Simulation summary

monoclinic GeSn<sub>3</sub>Si<sub>2</sub>N<sub>8</sub> (space group #5); SevenNet-l3i5 (machine-learned potential); formation energy per atom -0.2 eV atom⁻¹
orthorhombic W<sub>2</sub>TeO<sub>9</sub> (space group #65), -2.4% uniaxial strain along [001]; DFT (PBE); calculated bandgap 0.7 eV
CdI2-type silicon(IV) sulfide; PBE+D3(BJ); E − E(Ibam) 21.62 meV per atom
cubic NaAsF6 (space group Fm-3m), on the lattice of NaPF6; DFT (PBE); calculated bandgap 5.3 eV
cubic Mg<sub>23</sub>Eu<sub>6</sub>Si (space group #225); PBE+U; V/N 27 Å³ per atom
La2TiO5 (space group Pnma), -3% uniaxial strain along [100], other dimensions held; DFT (PBE); direction-averaged hole mass m<sub>h</sub> (harmonic mean) 2.318 mₑ; strain energy 7.957 meV per atom; axial stress under uniaxial loading (tensile positive) -5.130 GPa
PtAu (space group P-6m2); DFT-LDA; formation energy per atom 0.0 eV atom⁻¹
8H-carborundum, +1.5% uniaxial strain along [11-20], other dimensions held; optB88-vdW; direction-averaged hole mass m<sub>h</sub> (harmonic mean) 0.578 mₑ; vs lab value: unstrained SiC (4H, P63mc): hole mass 1 m_e (density-of-states)
Ga2In3As5 (space group R3m); DFT (PBEsol); V/N 26 Å³ per atom
In3GaP4 (space group P-43m), -3% biaxial strain in the (001) plane; PET-OMat-S (machine-learned potential); V/N 24 Å³ per atom
Pb4SeSTe2 (space group P4/mmm, #123); GFN1-xTB (tight binding); elastic constant C<sub>44</sub> 14.86 GPa; Hill-averaged Poisson ratio 0.297
monoclinic Ta<sub>7</sub>NbC<sub>2</sub>N<sub>2</sub> (space group #6), -3.6% biaxial strain in the (010) plane; r2SCAN meta-GGA; DOS within ~0.4 eV of E<sub>F</sub> 0.345 states/eV per atom; strain energy 64.43 meV per atom; mean in-plane normal stress in the tension-positive convention -22.32 GPa